DFT results

r2SCAN predicts that an In atom (bonded to 6 O; 3.56 Å from the defect) at an O vacancy (charge +2; the missing O was bonded to 3 In; nearest metals In at 2.3 Å, In at 2.3 Å, In at 2.6 Å, In at 3.0 Å and In at 3.5 Å) in amorphous In$_2$O$_3$ (a-In$_2$O$_3$) (remark: not checked against measurements; a learned potential made the glass; includes a lasting rearrangement of the glass; without the cell's charged background, about 0.2 eV higher per unit of positive charge; with the core hole its sign may differ) has an initial-state In 1s binding-energy shift (relative to its element's mean in the defect-free film) of 0.14 eV and an initial-state In 1s binding-energy shift (relative to the same atom without the defect) of 0.06 eV.
r2SCAN predicts that an In atom (neighbours O at 2.11, 2.19, 2.24, 2.39 and 2.45 Å; H at 1.77 Å; nearest metal In at 3.30 Å; 1.77 Å from the defect) at an O vacancy holding two H (charge 0; as two H on metals; the missing O was bonded to 2 In and 1 Zn; nearest metals Zn at 1.9 Å, In at 2.2 Å, In at 2.4 Å, Zn at 3.2 Å and In at 3.4 Å) in amorphous In-Zn oxide (In:Zn = 5:1) (remark: not checked against measurements; a learned potential made the glass; the structure isn't a minimum in HSE06; with the core hole its sign may differ) has an initial-state In 1s binding-energy shift (relative to its element's mean in the defect-free film) of 0.19 eV and an initial-state In 1s binding-energy shift (relative to the same atom without the defect) of -0.20 eV.
r2SCAN gives an In atom (bonded to 5 O; 2.91 Å from the defect) at an O vacancy (charge +2; the missing O was bonded to 2 In and 1 Ga; nearest metals Ga at 2.2 Å, In at 2.5 Å, Ga at 2.5 Å, In at 2.9 Å and In at 3.5 Å) in In-Ga-O in the amorphous phase (In:Ga at. ratio 1:2) (remark: not checked against measurements; a learned potential made the glass; without the cell's charged background, about 0.2 eV higher per unit of positive charge; with the core hole its sign may differ) an initial-state In 1s binding-energy shift (relative to its element's mean in the defect-free film) of 0.28 eV and an initial-state In 1s binding-energy shift (relative to the same atom without the defect) of 0.40 eV.
r2SCAN gives an In atom (bonded to 4 O; to 5 O without the defect; 2.44 Å from the defect) at an O vacancy (charge +2; the missing O was bonded to 2 In and 1 Ga; nearest metals Ga at 2.4 Å, In at 2.4 Å, In at 2.4 Å, Zn at 3.0 Å and In at 3.6 Å) in non-crystalline In–Ga–Zn oxide with [In]:[Ga]:[Zn] = 1:2:1 (remark: not checked against measurements; a learned potential made the glass; without the cell's charged background, about 0.2 eV higher per unit of positive charge; with the core hole its sign may differ) an initial-state In 1s binding-energy shift (relative to its element's mean in the defect-free film) of 0.69 eV and an initial-state In 1s binding-energy shift (relative to the same atom without the defect) of 0.62 eV.
r2SCAN gives an In atom (bonded to 6 O; 2.90 Å from the defect) at interstitial H (charge +1; as a hydroxyl; nearest metals Zn at 2.2 Å, In at 2.6 Å, In at 2.7 Å, In at 2.7 Å and In at 2.9 Å) in amorphous In-Zn oxide (In:Zn = 1:1) (remark: not checked against measurements; a learned potential made the glass; without the cell's charged background, about 0.2 eV higher per unit of positive charge; with the core hole its sign may differ) an initial-state In 1s binding-energy shift (relative to its element's mean in the defect-free film) of 0.52 eV and an initial-state In 1s binding-energy shift (relative to the same atom without the defect) of 0.02 eV.
r2SCAN predicts that an In atom (bonded to 5 O; 3.99 Å from the defect) at an O vacancy holding one H (charge -1; as H on metal; the missing O was bonded to 4 In; nearest metals In at 1.8 Å, In at 1.9 Å, In at 2.1 Å, In at 2.8 Å and Ga at 3.7 Å) in non-crystalline In–Ga–Zn oxide with [In]:[Ga]:[Zn] = 5:1:3 (remark: not checked against measurements; a learned potential made the glass; it may ionize in a larger cell; metals trap two of the electrons, and in HSE06 such forms are almost never as stable as charge +1; without the cell's charged background, about 0.2 eV higher per unit of positive charge; with the core hole its sign may differ) has an initial-state In 1s binding-energy shift (relative to its element's mean in the defect-free film) of -0.07 eV and an initial-state In 1s binding-energy shift (relative to the same atom without the defect) of -0.02 eV.
r2SCAN gives an In atom (bonded to 5 O; 3.51 Å from the defect) at interstitial H (charge -1; as a hydroxyl; nearest metals Zn at 2.3 Å, Zn at 2.3 Å, Zn at 2.5 Å, Zn at 2.6 Å and Zn at 2.8 Å) in non-crystalline In–Ga–Zn oxide with [In]:[Ga]:[Zn] = 2:1:3 (remark: not checked against measurements; a learned potential made the glass; metals trap two of the electrons, and in HSE06 such forms are almost never as stable as charge +1; includes a lasting rearrangement of the glass; without the cell's charged background, about 0.2 eV higher per unit of positive charge; with the core hole its sign may differ) an initial-state In 1s binding-energy shift (relative to its element's mean in the defect-free film) of -0.10 eV and an initial-state In 1s binding-energy shift (relative to the same atom without the defect) of 0.00 eV.
r2SCAN gives an In atom (bonded to 6 O; 3.50 Å from the defect) at an O vacancy with one H 2.2 Å away (charge -1; as H on metal; the missing O was bonded to 4 In; the metals nearest to the vacant site are In at 1.8 Å, In at 2.0 Å, In at 2.4 Å, In at 2.6 Å and In at 3.7 Å) in non-crystalline In–Ga–Zn oxide with [In]:[Ga]:[Zn] = 3:1:1 (remark: not checked against measurements; a learned potential made the glass; it may ionize in a larger cell; metals trap two of the electrons, and in HSE06 such forms are almost never as stable as charge +1; without the cell's charged background, about 0.2 eV higher per unit of positive charge; with the core hole its sign may differ) an initial-state In 1s binding-energy shift (relative to its element's mean in the defect-free film) of -0.19 eV and an initial-state In 1s binding-energy shift (relative to the same atom without the defect) of 0.00 eV.
r2SCAN predicts that an In atom (bonded to 6 O; 3.60 Å from the defect) at an O vacancy with one H 2.6 Å away (charge -1; as H on metal; the missing O was bonded to 3 In; the metals nearest to the vacant site are In at 1.6 Å, In at 2.2 Å, In at 2.5 Å, In at 2.8 Å and Ga at 3.0 Å) in In-Ga-O in the amorphous phase (In:Ga at. ratio 3:1) (remark: not checked against measurements; a learned potential made the glass; it may ionize in a larger cell; metals trap two of the electrons, and in HSE06 such forms are almost never as stable as charge +1; without the cell's charged background, about 0.2 eV higher per unit of positive charge; with the core hole its sign may differ) has an initial-state In 1s binding-energy shift (relative to its element's mean in the defect-free film) of 0.20 eV and an initial-state In 1s binding-energy shift (relative to the same atom without the defect) of 0.15 eV.
r2SCAN gives an In atom (bonded to 6 O; 3.34 Å from the defect) at an O vacancy (charge 0; the missing O was bonded to 4 In; nearest metals In at 2.0 Å, In at 2.0 Å, In at 2.5 Å, In at 2.6 Å and In at 3.3 Å) in In-Zn-O in the amorphous phase (In:Zn at. ratio 2:1) (remark: not checked against measurements; a learned potential made the glass; it may ionize in a larger cell; includes a lasting rearrangement of the glass; with the core hole its sign may differ) an initial-state In 1s binding-energy shift (relative to its element's mean in the defect-free film) of 0.37 eV and an initial-state In 1s binding-energy shift (relative to the same atom without the defect) of 0.15 eV.
r2SCAN predicts that an In atom (bonded to 5 O; 3.82 Å from the defect) at an O vacancy holding one H (charge +1; as H on metal; the missing O was bonded to 2 In and 1 Ga; nearest metals Ga at 1.8 Å, In at 2.2 Å, In at 2.3 Å, In at 3.6 Å and Ga at 3.7 Å) in non-crystalline In–Ga–Zn oxide with [In]:[Ga]:[Zn] = 3:2:1 (remark: not checked against measurements; a learned potential made the glass; without the cell's charged background, about 0.2 eV higher per unit of positive charge; with the core hole its sign may differ) has an initial-state In 1s binding-energy shift (relative to its element's mean in the defect-free film) of 0.14 eV and an initial-state In 1s binding-energy shift (relative to the same atom without the defect) of 0.09 eV.
r2SCAN gives an In atom (with a share of the trapped electrons; neighbours O at 2.10, 2.13, 2.30 and 2.34 Å; nearest metal In at 3.08 Å; 1.76 Å from the defect) at an O vacancy (charge 0; the missing O was bonded to 4 In; nearest metals In at 1.8 Å, In at 2.0 Å, In at 2.4 Å, In at 2.7 Å and In at 3.6 Å) in amorphous In-Ga-Zn oxide (In:Ga:Zn = 4:1:1) (remark: not checked against measurements; a learned potential made the glass; it may ionize in a larger cell; with the core hole its sign may differ) an initial-state In 1s binding-energy shift (relative to its element's mean in the defect-free film) of 0.44 eV and an initial-state In 1s binding-energy shift (relative to the same atom without the defect) of 0.09 eV.
r2SCAN gives an In atom (neighbours O at 2.04, 2.15, 2.25, 2.25 and 2.44 Å; H at 1.77 Å; nearest metal Ga at 3.29 Å; 1.77 Å from the defect) at interstitial H (charge -1; as H on metal; nearest metals In at 1.8 Å, Ga at 2.5 Å, Ga at 2.8 Å, Ga at 2.9 Å and Ga at 3.0 Å) in In-Ga-O in the amorphous phase (In:Ga at. ratio 2:1) (remark: not checked against measurements; a learned potential made the glass; usually not the lowest form at this charge; includes a lasting rearrangement of the glass; without the cell's charged background, about 0.2 eV higher per unit of positive charge; with the core hole its sign may differ) an initial-state In 1s binding-energy shift (relative to its element's mean in the defect-free film) of -0.03 eV and an initial-state In 1s binding-energy shift (relative to the same atom without the defect) of 0.26 eV.
r2SCAN predicts that an In atom (bonded to 5 O; to 6 O without the defect; 2.65 Å from the defect) at an O vacancy with one H 2.7 Å away (charge -1; as H on metal; the missing O was bonded to 1 Ga and 2 Zn; the metals nearest to the vacant site are Ga at 1.4 Å, Zn at 1.8 Å, Ga at 2.9 Å, Zn at 3.4 Å and Ga at 3.7 Å) in InGaZnO$_4$ (amorphous, low density, 5.53 g/cm³) (remark: not checked against measurements; a learned potential made the glass; metals trap two of the electrons, and in HSE06 such forms are almost never as stable as charge +1; without the cell's charged background, about 0.2 eV higher per unit of positive charge; with the core hole its sign may differ) has an initial-state In 1s binding-energy shift (relative to its element's mean in the defect-free film) of 0.16 eV and an initial-state In 1s binding-energy shift (relative to the same atom without the defect) of -0.31 eV.
r2SCAN predicts that an In atom (bonded to 6 O; 3.26 Å from the defect) at an O vacancy holding two H (charge 0; as two H on metals; the missing O was bonded to 1 In and 2 Ga; nearest metals Ga at 2.0 Å, In at 2.1 Å, Ga at 2.5 Å, In at 3.0 Å and Ga at 3.4 Å) in non-crystalline In–Ga–Zn oxide with [In]:[Ga]:[Zn] = 2:3:1 (remark: not checked against measurements; a learned potential made the glass; with the core hole its sign may differ) has an initial-state In 1s binding-energy shift (relative to its element's mean in the defect-free film) of 0.09 eV and an initial-state In 1s binding-energy shift (relative to the same atom without the defect) of 0.18 eV.
r2SCAN predicts that an In atom (bonded to 6 O; 3.39 Å from the defect) at interstitial H (charge +1; as a hydroxyl; nearest metals Ga at 2.3 Å, Ga at 2.5 Å, Ga at 2.5 Å, Ga at 2.7 Å and Ga at 3.2 Å) in In-Ga-O in the amorphous phase (In:Ga at. ratio 1:5) (remark: not checked against measurements; a learned potential made the glass; without the cell's charged background, about 0.2 eV higher per unit of positive charge; with the core hole its sign may differ) has an initial-state In 1s binding-energy shift (relative to its element's mean in the defect-free film) of -0.28 eV and an initial-state In 1s binding-energy shift (relative to the same atom without the defect) of 0.03 eV.